Compound & Symmetry & Method & Shear modulus G [GPa] & E [GPa] \\
\hline
KBa$_{5}$BiZn$_{3}$Ge$_{5}$O$_{21}$ & P2$_{1}$, No. 4 & r²SCAN & 31 & 81 \\
La$_{4}$IrP$_{2}$F$_{2}$ & R$\bar{3}$m, No. 166 & r²SCAN & 39 & 100 \\